Formula	Space group	Case	Functional	Remark	Result
amorphous In-Ga-O with In:Ga = 3:1	-	In atom (with a share of the trapped electrons; neighbours O at 2.12, 2.15, 2.18, 2.22 and 2.61 Å; nearest metal Ga at 2.61 Å; 3.73 Å from the defect) at interstitial H (charge -1; as a hydroxyl; nearest metals Ga at 2.3 Å, In at 2.4 Å, Ga at 2.6 Å, In at 2.6 Å and In at 3.4 Å)	r2SCAN meta-GGA	not checked against measurements; a learned potential made the glass; it may ionize in a larger cell; metals trap two of the electrons, and in HSE06 such forms are almost never as stable as charge +1; without the cell's charged background, about 0.2 eV higher per unit of positive charge; with the core hole its sign may differ	initial-state In 1s binding-energy shift (relative to its element's mean in the defect-free film) -0.15 eV; initial-state In 1s binding-energy shift (relative to the same atom without the defect) -0.12 eV
In on P's site near the interface of pseudomorphic In0.5Ga0.5As on InP(001)	-	2.1 Å into the InP from interface 1, at a site bonded to 4 In	HSE06 hybrid DFT	one site in one model; this method missed its lab check	isotropic In-115 hyperfine coupling of the atom with the most spin (charge state +2) -194.1 MHz
amorphous In-Ga-Zn oxide (In:Ga:Zn = 3:2:1)	-	O atom (bonded to 2 In and 1 Ga; 3.98 Å from the defect) at interstitial H (charge -1; as H on metal; nearest metals In at 1.8 Å, Ga at 2.5 Å, Zn at 2.7 Å, In at 3.0 Å and Ga at 3.1 Å)	r2SCAN meta-GGA	not checked against measurements; a learned potential made the glass; usually not the lowest form at this charge; without the cell's charged background, about 0.2 eV higher per unit of positive charge; with the core hole its sign may differ	initial-state O 1s binding-energy shift (relative to its element's mean in the defect-free film) -0.28 eV; initial-state O 1s binding-energy shift (relative to the same atom without the defect) -0.08 eV
Cl_O in an amorphous-HfO2 stack with TiN(001) electrodes on both sides	-	3-fold Hf-coordinated site in a-HfO2, 8.5 Å from the electrode's outermost plane at interface 1, 8.6×10¹³ cm⁻²	r2SCAN meta-GGA	one site in one model; includes a wider rearrangement of the stack; not checked against measurements	formation energy at the electrode's Fermi level (against Cl2 molecules and O2 molecules) 4.77 eV
diamond cubic Si	Fd-3m	Au on Si's site next to Se on Si's site, charge +2, spin 1/2, about Cs symmetry, nucleus: Se with 3 Si at 2.43 Å and 1 Au at 2.71 Å, part of the defect, 4.18 Å from the atom with the most spin	HSE06 hybrid DFT	-	net spin on the atom (in its Voronoi cell) 0.008 electrons; net s spin on the atom (in its PAW sphere) -0.001 electrons; net p spin on the atom (in its PAW sphere) -0.001 electrons; net d spin on the atom (in its PAW sphere) 0.002 electrons
bare Cu(111)	-	one impact of a neutral 50 eV Ar atom, incident at 75° from the normal, on a line that passes 1.68 Å from Cu at the top and 0.98 Å from Cu at the top, slab at 0 K, depths below the host's highest atom, negative above it	r²SCAN molecular dynamics	one trajectory, not a mean	distance from the projectile to its nearest atom (at 25.9 fs) 3.14 Å; distance from the projectile to its nearest atom (at 30.1 fs) 3.07 Å; distance from the projectile to its nearest atom (at 59.7 fs) 1.89 Å; distance from the projectile to its nearest atom (at 74.4 fs) 1.72 Å; distance from the projectile to its nearest atom (at 85.8 fs) 2.15 Å; distance from the projectile to its nearest atom (at 115.9 fs) 3.17 Å
monoclinic hafnium oxide	P21/c	Si-W pair (Si_{Hf}–W_{Hf}), charge -1, spin 1/2, about C1 symmetry, nucleus: Si with 3 O at 1.67 to 1.70 Å, part of the defect, 4.2 Å from the atom with the most spin	HSE06 hybrid DFT	may be spin-contaminated; the isotropic part lacks core polarization	principal ²⁹Si hyperfine value (smallest in size) 1689 MHz; principal ²⁹Si hyperfine value (middle in size) 1690 MHz; principal ²⁹Si hyperfine value (largest in size) 1867 MHz
w-aluminum nitride	-	Zn-Zn pair (Zn_{Al}–Zn_{Al}), charge 0, spin 1, about Cs symmetry, nucleus: Al with 4 N at 1.87 to 1.90 Å, 2.91 Å from the atom with the most spin	HSE06 hybrid DFT	sensitive to the k-mesh; the isotropic part lacks core polarization	isotropic ²⁷Al hyperfine coupling a -10.8 MHz; axial ²⁷Al hyperfine coupling b (A∥ = a + 2b) 0.44 MHz
Ta–N bond cleavage in TaO(OH)2-NHTaO(OH)2 (a cluster model of an oxidized tantalum nitride surface) by H3PO4 in aqueous solution	-	3 extra explicit H2O, [etchant] = 1 M, incoming ligand coordinates to the metal first	PBE0-D3(BJ)/SMD//B3LYP-D4	this method missed its lab check; includes the metal's uptake of water; the metal may hold too few waters; forms with a further bridge, which can be much lower, were left out	Gibbs energy of the reactant complex relative to the separated reactants (25 °C) -92.7 kJ/mol; Gibbs energy of the first transition state relative to the separated reactants (Ta-O forms, 25 °C) -83.2 kJ/mol; Gibbs energy of the first intermediate relative to the separated reactants (with the bond whole and a new group other than water on the metal, 25 °C) -125.5 kJ/mol; Gibbs energy of the second transition state relative to the separated reactants (Ta-O forms, 25 °C) -106.5 kJ/mol; Gibbs energy of the second intermediate relative to the separated reactants (with the bond whole and a new group other than water on the metal, 25 °C) -132.3 kJ/mol
oxygen vacancy near the interface between a HfO2/SiO2 stack and Si0.75Ge0.25(001) strained to the silicon lattice	-	2.6 Å into the amorphous SiO2 from interface 1, the upper (001) face of Si0.75Ge0.25 against SiO2, total charge 0, reaction: among the atoms of Si-Si + H2O, a step that breaks Si-H and O-H and forms Si-H and O-H	HISS	one path at one site in one model; not checked against measurements	energy of the initial state relative to the neutral site alone and H2O in the gas -2.96 eV; energy of the final state relative to the neutral site alone and H2O in the gas -2.97 eV
ZnTe (F-43m) with a substitutional antimony concentration of 1.1×10²¹ cm⁻³ (6.25% of the tellurium sublattice)	-	periodically arranged neutral impurities, cell dimensions from r2SCAN+rVV10 for the undoped crystal, no spin-orbit interaction	LAK on r²SCAN geometries	not checked against measurements	shift of the valence band edge on doping (aligned at the host's cores) 0.254 eV; spectral weight kept by the valence band edge 86 %; share of the valence band edge on Sb 16 %; shift of the conduction band edge on doping (aligned at the host's cores) 0.120 eV; spectral weight kept by the conduction band edge 98 %; share of the conduction band edge on Sb 2.7 %
diffusion of the pair of substitutional Si and a vacancy on Al sites along the (211) twin boundary in θ-CuAl2	-	-	RPBE	not checked against measurements; a lower path may exist	migration barrier (along [01-1]) 0.75 eV; migration barrier (in the plane, perpendicular to [01-1]) 0.75 eV; migration barrier in the easiest direction minus the bulk's 0.05 eV; migration barrier in the easiest direction minus the bulk's, plus the segregation energy -0.53 eV